Relaxed structures from a DFT study of these cases:
- a Ga dangling bond (backed by three N) with Mg in place of the Ga near the interface of Si3N4 on the polar faces of GaN
- a Ga dangling bond (backed by three N) near the interface of Si3N4 on the polar faces of GaN

They can include metastable forms and reference structures, such as a clean host or a free molecule. Learned potentials proposed many of the starting structures, and made any amorphous part.

A periodic cell (Ga74H20MgN146Si50, charge -1, net moment 1 μB), relaxed in HSE06:
291
Lattice="11.4786 0 0 -0.4415 11.4701 0 -0.2932 -0.2245 23.9293" pbc="T T T"
H 7.244 10.304 0.022
N 10.162 1.231 0.446
N 0.03 6.629 0.539
N 9.184 4.404 0.683
N 6.995 1.964 0.813
N 3.839 2.714 0.835
N 0.763 3.566 0.833
N 6.133 4.98 0.76
N 2.166 8.858 0.837
N 10.539 9.636 0.79
N 4.304 11.087 0.775
N 1.686 0.432 0.856
N 3.056 5.777 0.879
N 8.306 7.358 0.927
N 5.265 8.078 0.898
N 7.418 10.403 1.01
Ga 8.739 2.499 1.256
Ga 9.232 10.972 1.322
Ga 0.404 1.681 1.364
Ga 5.691 3.173 1.409
Ga 10.952 4.874 1.415
Ga 4.754 6.26 1.417
Ga 1.781 7.029 1.368
Ga 10.136 7.84 1.353
Ga 0.841 10.184 1.397
Ga 6.529 0.271 1.452
Ga 3.376 0.902 1.454
Ga 2.584 4.083 1.466
Ga 7.846 5.561 1.457
Ga 3.917 9.339 1.496
Ga 7 8.615 1.561
N 0.355 1.743 3.338
N 8.798 2.506 3.269
N 10.967 4.833 3.335
N 10.107 7.847 3.312
N 9.22 10.94 3.299
N 6.532 0.196 3.402
N 3.475 0.949 3.402
N 5.653 3.262 3.367
N 2.57 4.001 3.406
N 7.876 5.55 3.376
N 4.816 6.317 3.384
N 1.691 7.09 3.351
N 3.909 9.366 3.412
N 0.814 10.125 3.366
N 7.003 8.614 3.462
Ga 1.684 0.454 3.994
Ga 10.092 1.239 3.998
Ga 7.012 1.998 3.962
Ga 3.901 2.734 4.035
Ga 0.803 3.511 4.003
Ga 9.212 4.269 3.985
Ga 6.102 5.029 4.024
Ga 3.024 5.806 3.984
Ga -0.052 6.601 4.02
Ga 8.351 7.335 4.019
Ga 2.121 8.862 4.026
Ga 10.53 9.648 3.982
Ga 7.455 10.429 4.012
Ga 5.229 8.084 4.059
Ga 4.342 11.16 4.063
N 7.007 1.99 5.927
N 9.215 4.276 5.932
N 3.021 5.806 5.944
N 10.528 9.649 5.936
N 1.689 0.461 5.962
N 10.092 1.226 5.956
N 3.902 2.743 5.979
N 0.809 3.513 5.954
N 6.115 5.033 5.96
N -0.067 6.583 5.961
N 8.344 7.346 5.955
N 5.228 8.096 5.987
N 2.128 8.876 5.967
N 7.454 10.416 5.957
N 4.341 11.163 6
Ga 6.559 0.212 6.606
Ga 3.446 0.969 6.646
Ga 0.38 1.734 6.633
Ga 8.76 2.494 6.593
Ga 5.672 3.244 6.604
Ga 2.579 4.024 6.611
Ga 10.98 4.789 6.598
Ga 7.884 5.554 6.568
Ga 4.783 6.301 6.603
Ga 1.712 7.086 6.598
Ga 10.103 7.879 6.606
Ga 7.004 8.627 6.581
Ga 3.894 9.372 6.614
Ga 0.81 10.155 6.629
Ga 9.216 10.914 6.616
N 8.754 2.501 8.54
N 5.668 3.24 8.545
N 10.99 4.794 8.543
N 7.883 5.569 8.498
N 4.787 6.29 8.541
N 1.714 7.09 8.534
N 10.108 7.906 8.55
N 6.998 8.629 8.518
N 3.891 9.351 8.541
N 6.552 0.199 8.555
N 3.446 0.972 8.593
N 0.386 1.733 8.595
N 2.578 4.022 8.559
N 0.816 10.15 8.589
N 9.216 10.912 8.568
Ga 9.204 4.303 9.135
Ga -0.055 6.603 9.145
Ga 8.334 7.358 9.127
Ga 5.234 8.083 9.144
Ga 10.085 1.233 9.2
Ga 6.985 1.98 9.208
Ga 0.836 3.516 9.248
Ga 6.128 5.021 9.163
Ga 3.013 5.802 9.207
Ga 2.134 8.863 9.223
Ga 7.443 10.402 9.192
Ga 4.322 11.135 9.196
Ga 1.703 0.445 9.317
Ga 3.901 2.76 9.263
Ga 10.546 9.682 9.29
N 8.348 7.381 11.039
N 10.045 1.25 11.135
N 9.2 4.343 11.057
N 6.158 5.009 11.097
N 3.001 5.826 11.147
N -0.062 6.637 11.063
N 5.258 8.035 11.074
N 4.328 11.037 11.095
N 6.983 1.961 11.171
N 3.916 2.832 11.19
N 0.828 3.537 11.236
N 2.145 8.838 11.177
N 7.446 10.389 11.152
N 1.653 0.421 11.264
N 10.543 9.73 11.314
Ga 6.473 0.136 11.719
Ga 8.759 2.566 11.703
Ga 10.964 4.867 11.655
Ga 7.873 5.63 11.716
Ga 4.802 6.254 11.706
Ga 10.089 7.896 11.737
Ga 7 8.591 11.707
Ga 3.946 9.28 11.734
Ga 0.344 1.71 11.841
Ga 5.67 3.252 11.808
Ga 1.674 7.065 11.819
Mg 3.513 0.962 11.892
Ga 2.618 4.065 11.921
Ga 9.129 11.003 11.86
Ga 0.922 10.122 11.982
H 0.177 1.555 13.39
N 5.642 11.338 13.545
N 8.952 2.952 13.553
N 10.804 5.198 13.592
N 8.092 5.775 13.632
N 4.985 6.141 13.603
N 9.996 7.814 13.637
N 6.989 8.281 13.601
N 1.398 7.144 13.745
N 4.058 8.694 13.745
N 5.625 3.285 13.825
N 2.952 4.279 13.809
N 9.012 -0.006 13.942
H -0.009 4.534 14.011
N 1.579 9.828 13.961
H 6.584 3.511 14.092
Si 9.159 4.57 14.077
H 4.269 9.642 14.091
Si 8.4 7.412 14.153
Si 5.488 7.631 14.193
Si 4.571 4.668 14.342
Si -0.216 6.835 14.266
Si 5.486 1.255 14.506
H 0.448 2.656 14.459
Si 2.393 8.348 14.477
H 9.312 10.973 14.483
Si 6.937 11.158 14.62
Si 8.798 1.708 14.702
N 7.198 1.359 15.217
N 0.558 3.385 15.168
Si 2.187 3.895 15.273
Si 0.904 10.594 15.259
N 1.521 0.8 15.516
N 9.208 4.326 15.745
N 10.679 10.635 15.682
N 4.631 0.391 15.949
N 10.078 1.827 15.906
N 3.37 2.716 15.854
N 5.695 7.643 15.909
N 8.469 7.848 15.864
N -0.389 6.778 16.019
N 6.597 10.169 15.954
N 4.694 4.826 16.088
Si 10.609 3.447 16.167
N 2.81 8.041 16.173
Si -0.111 0.799 16.27
Si 3.028 1.152 16.297
H 9.06 5.117 16.354
N 1.947 5.237 16.415
Si 7.038 8.58 16.443
Si 9.808 7.576 16.899
Si 4.379 7.911 16.907
N 1.296 10.026 16.905
Si 5.262 10.837 16.936
H 6.378 1.997 17.024
Si 4.539 3.326 16.968
Si 3.446 5.376 17.206
Si 0.49 5.736 17.154
Si -0.357 10.194 17.3
N 11.059 4.201 17.613
Si 2.519 9.153 17.6
N 4.258 9.539 17.567
N 5.689 2.33 17.704
H 6.808 6.046 17.849
N 2.577 1.347 17.939
N 10.311 8.907 17.941
N -0.151 0.309 18.002
N 9.4 6.428 18.094
N 4.06 6.681 18.106
N 6.854 0.106 18.184
N 3.513 3.986 18.206
N 7.094 8.752 18.162
H 2.014 0.616 18.343
H 8.754 2.131 18.644
N 0.602 6.733 18.591
Si 7.931 5.987 18.799
Si 2.675 2.722 18.938
Si 7.373 10.347 18.88
Si 10.061 3.881 19.049
Si 5.912 1.267 19.141
N 9.645 2.199 19.127
N 8.355 4.421 19.34
N 2.106 8.834 19.338
Si 10.365 0.677 19.419
Si 10.567 6.504 19.376
N 8.981 10.662 19.506
Si 10.114 9.289 19.638
Si 6.503 8.114 19.72
Si 4.275 6.268 19.821
Si 1.602 7.255 19.936
N 4.981 -0.07 19.955
N 1.299 3.025 19.966
N 3.803 2.291 20.137
N 10.927 4.968 20.079
N 5.428 4.898 20.183
N 2.563 5.85 20.274
N 7.5 6.849 20.254
N 9.898 7.766 20.321
N 4.897 7.914 20.276
N 6.641 9.743 20.319
N 6.393 2.475 20.355
Si 7.108 4.039 20.434
N 2.141 0.309 20.512
Si 1.124 4.65 20.61
N -0.024 9.882 20.593
Si 1.721 10.054 20.576
Si 3.775 0.726 20.799
Si 4.894 3.357 20.755
Si 4.786 9.735 20.797
N 10.993 0.93 21.139
Si 1.134 1.596 21.051
H -0.381 10.696 21.105
Si 8.693 7.365 21.469
H 0.153 8.214 21.501
N 0.696 7.354 21.552
N 3.145 9.88 21.668
Si 7.264 10.083 21.914
N 8.374 0.27 22.156
N 7.366 4.291 22.173
N 0.772 4.822 22.321
N 8.201 8.733 22.324
N 4.522 3.625 22.415
N 9.545 6.019 22.363
N 5.534 10.141 22.4
H 7.573 0.81 22.499
N 4.075 0.93 22.476
Si 9.811 1.25 22.505
N 1.677 2.297 22.537
N 10.122 3.025 22.526
H 5.495 6.11 22.562
Si -0.168 6.227 22.643
Si 8.97 4.388 22.837
Si 5.789 4.713 22.938
Si 3.429 2.399 23.042
Si 0.38 3.346 23.041
Si 4.056 10.822 22.954
H 1.928 8.635 23.746
H 10.176 9.396 23.701
H 7.964 7.293 23.847
H 5.011 7.909 23.81

A periodic cell (Ga74H20MgN146Si50, charge -2), relaxed in HSE06:
291
Lattice="11.4786 0 0 -0.4415 11.4701 0 -0.2932 -0.2245 23.9293" pbc="T T T"
H 7.243 10.315 0.018
N 10.162 1.232 0.448
N 0.029 6.629 0.538
N 9.183 4.403 0.679
N 6.137 4.981 0.75
N 6.996 1.965 0.809
N 3.841 2.716 0.828
N 0.763 3.567 0.833
N 2.166 8.86 0.834
N 10.539 9.639 0.788
N 4.306 11.087 0.775
N 1.686 0.435 0.854
N 3.057 5.779 0.874
N 8.307 7.361 0.923
N 5.266 8.081 0.891
N 7.418 10.406 1.006
Ga 8.74 2.501 1.256
Ga 9.231 10.975 1.322
Ga 3.377 0.905 1.45
Ga 0.405 1.683 1.364
Ga 5.693 3.175 1.403
Ga 10.951 4.876 1.412
Ga 4.757 6.261 1.408
Ga 1.781 7.031 1.365
Ga 10.135 7.843 1.352
Ga 0.841 10.187 1.397
Ga 6.529 0.273 1.452
Ga 2.585 4.085 1.461
Ga 7.848 5.564 1.451
Ga 3.917 9.34 1.494
Ga 7 8.618 1.558
N 0.355 1.748 3.336
N 8.798 2.511 3.266
N 10.967 4.839 3.33
N 1.69 7.096 3.346
N 10.106 7.853 3.309
N 9.219 10.945 3.296
N 6.532 0.202 3.399
N 3.476 0.954 3.397
N 5.654 3.267 3.36
N 2.57 4.006 3.4
N 7.876 5.556 3.37
N 4.817 6.323 3.375
N 3.909 9.371 3.409
N 0.814 10.13 3.363
N 7.003 8.62 3.457
Ga 1.685 0.459 3.996
Ga 10.091 1.244 3.999
Ga 7.011 2.003 3.963
Ga 3.902 2.739 4.033
Ga 0.803 3.517 4.001
Ga 9.211 4.275 3.984
Ga 6.103 5.036 4.021
Ga 3.025 5.812 3.981
Ga -0.053 6.607 4.019
Ga 8.35 7.342 4.019
Ga 2.121 8.868 4.026
Ga 10.529 9.654 3.984
Ga 7.454 10.435 4.014
Ga 5.23 8.09 4.06
Ga 4.343 11.166 4.064
N 7.007 1.998 5.922
N 0.807 3.522 5.946
N 9.214 4.284 5.927
N 3.02 5.816 5.936
N 10.525 9.658 5.933
N 1.689 0.469 5.959
N 10.09 1.234 5.952
N 3.902 2.751 5.973
N 6.115 5.043 5.953
N -0.069 6.593 5.957
N 8.342 7.356 5.951
N 5.227 8.107 5.984
N 2.129 8.885 5.964
N 7.453 10.425 5.956
N 4.342 11.172 5.997
Ga 6.559 0.222 6.614
Ga 3.447 0.977 6.649
Ga 0.378 1.743 6.634
Ga 8.759 2.503 6.598
Ga 5.674 3.253 6.605
Ga 2.578 4.033 6.607
Ga 10.978 4.798 6.6
Ga 7.884 5.564 6.569
Ga 4.782 6.311 6.602
Ga 1.712 7.095 6.599
Ga 10.101 7.889 6.611
Ga 7.003 8.637 6.588
Ga 3.894 9.384 6.621
Ga 0.807 10.162 6.631
Ga 9.213 10.923 6.624
N 8.754 2.512 8.538
N 5.673 3.252 8.537
N 2.575 4.035 8.547
N 10.989 4.806 8.54
N 7.884 5.582 8.492
N 4.785 6.305 8.533
N 1.713 7.102 8.529
N 10.105 7.919 8.549
N 6.997 8.645 8.521
N 3.889 9.368 8.544
N 6.552 0.213 8.557
N 3.448 0.979 8.589
N 0.382 1.745 8.586
N 0.809 10.157 8.584
N 9.211 10.924 8.57
Ga 9.201 4.313 9.143
Ga -0.057 6.616 9.147
Ga 8.331 7.368 9.136
Ga 10.082 1.243 9.213
Ga 6.987 1.994 9.226
Ga 6.128 5.035 9.165
Ga 3.013 5.813 9.206
Ga 5.232 8.097 9.151
Ga 2.132 8.876 9.228
Ga 7.439 10.419 9.216
Ga 4.328 11.151 9.216
Ga 1.698 0.454 9.309
Ga 3.903 2.774 9.26
Ga 0.837 3.527 9.251
Ga 10.539 9.698 9.307
N 8.345 7.393 11.042
N 10.043 1.259 11.135
N 9.197 4.357 11.057
N 6.158 5.032 11.081
N 3.001 5.842 11.137
N -0.062 6.652 11.059
N 5.254 8.054 11.074
N 4.337 11.058 11.114
N 1.631 0.423 11.238
N 6.993 1.976 11.179
N 3.916 2.851 11.162
N 0.828 3.55 11.231
N 2.142 8.852 11.178
N 7.436 10.411 11.168
N 10.531 9.744 11.319
Ga 8.768 2.578 11.731
Ga 10.963 4.879 11.657
Ga 7.864 5.637 11.729
Ga 4.805 6.267 11.706
Ga 10.085 7.91 11.742
Ga 6.999 8.609 11.719
Ga 3.943 9.298 11.738
Ga 6.475 0.167 11.767
Ga 0.338 1.719 11.838
Ga 5.671 3.264 11.834
Ga 1.676 7.072 11.817
Mg 3.466 0.993 11.895
Ga 2.63 4.074 11.919
Ga 9.111 11.027 11.923
Ga 0.911 10.134 11.982
H 0.226 1.551 13.388
N 6.111 -0.063 13.62
N 9.059 2.955 13.559
N 10.819 5.225 13.583
N 8.11 5.777 13.639
N 4.965 6.176 13.598
N 10.001 7.83 13.641
N 6.991 8.265 13.597
N 5.576 3.334 13.744
N 1.406 7.143 13.741
N 4.054 8.705 13.747
N 2.976 4.31 13.794
N 9.019 0.016 13.908
H 0.013 4.562 13.998
N 1.553 9.813 13.973
Si 9.183 4.575 14.081
H 4.262 9.632 14.133
Si 4.714 0.723 14.218
H 6.484 3.204 14.182
Si 8.404 7.416 14.151
Si 5.492 7.641 14.191
Si 4.62 4.665 14.304
Si -0.211 6.848 14.262
H 0.484 2.679 14.451
Si 2.392 8.345 14.479
H 9.266 10.952 14.467
Si 7.373 -0.085 14.758
Si 8.917 1.736 14.756
N 0.601 3.441 15.123
Si 2.226 3.911 15.247
Si 0.886 10.574 15.275
N 1.493 0.78 15.539
N 7.473 1.42 15.481
N 9.278 4.345 15.746
N 10.667 10.615 15.719
N 3.343 2.679 15.848
N 4.474 0.228 15.93
N 10.206 1.866 15.933
N 5.698 7.641 15.909
N 8.472 7.866 15.862
N 6.538 10.179 15.928
N -0.369 6.797 16.023
N 4.714 4.788 16.068
Si 10.688 3.479 16.157
N 2.818 8.045 16.175
Si -0.093 0.775 16.313
Si 2.961 1.139 16.336
H 9.095 5.114 16.371
N 1.983 5.245 16.417
Si 7.032 8.609 16.419
H 6.373 1.916 16.928
Si 4.553 3.273 16.915
Si 9.809 7.577 16.894
Si 4.384 7.892 16.911
N 1.296 10.008 16.923
Si 5.231 10.795 16.937
Si 3.488 5.34 17.196
Si 0.527 5.754 17.151
Si -0.353 10.17 17.324
N 5.662 2.224 17.632
N -0.371 4.219 17.62
Si 2.524 9.137 17.608
N 4.263 9.499 17.616
H 6.811 6.038 17.842
N -0.136 0.277 18.04
N 2.549 1.338 17.974
N 10.31 8.89 17.964
N 9.405 6.422 18.088
N 4.08 6.653 18.102
N 6.836 0.061 18.186
N 3.55 3.95 18.189
N 7.099 8.742 18.152
H 1.976 0.619 18.385
H 8.852 2.115 18.492
N 0.613 6.736 18.6
Si 7.936 5.981 18.789
Si 2.678 2.727 18.942
Si 7.372 10.329 18.877
Si 10.08 3.88 19.034
Si 5.919 1.246 19.101
N 9.659 2.193 19.109
N 8.366 4.416 19.328
Si 10.363 0.668 19.427
Si 10.571 6.502 19.367
N 2.106 8.828 19.354
N 8.974 10.653 19.523
Si 6.5 8.103 19.707
Si 10.11 9.282 19.653
Si 4.28 6.259 19.817
Si 1.607 7.25 19.946
N 4.974 -0.074 19.955
N 1.293 3.026 19.968
N 10.926 4.969 20.082
N 3.776 2.295 20.164
N 5.433 4.893 20.182
N 7.501 6.842 20.247
N 6.383 2.47 20.311
N 2.567 5.841 20.277
N 9.903 7.754 20.328
N 4.897 7.901 20.277
N 6.637 9.727 20.319
Si 7.115 4.024 20.412
N 2.137 0.3 20.53
Si 1.122 4.648 20.609
N -0.028 9.871 20.618
Si 1.719 10.045 20.589
Si 4.897 3.35 20.74
Si 3.773 0.724 20.801
Si 4.785 9.729 20.791
N 10.989 0.931 21.144
Si 1.134 1.596 21.051
H -0.381 10.692 21.12
Si 8.69 7.353 21.464
H 0.16 8.211 21.509
N 0.701 7.349 21.563
N 3.147 9.869 21.678
Si 7.265 10.07 21.909
N 8.375 0.259 22.164
N 7.371 4.27 22.159
N 0.77 4.82 22.323
N 8.2 8.721 22.324
N 4.535 3.616 22.409
N 9.541 6.011 22.365
N 5.536 10.136 22.4
H 7.576 0.792 22.521
N 4.078 0.924 22.479
Si 9.81 1.246 22.506
N 1.678 2.296 22.539
N 10.124 3.02 22.528
H 5.513 6.105 22.552
Si -0.171 6.224 22.642
Si 8.971 4.381 22.83
Si 5.799 4.705 22.924
Si 3.434 2.397 23.034
Si 0.381 3.343 23.041
Si 4.059 10.816 22.952
H 1.929 8.639 23.743
H 10.176 9.398 23.699
H 7.967 7.302 23.844
H 5.012 7.916 23.804
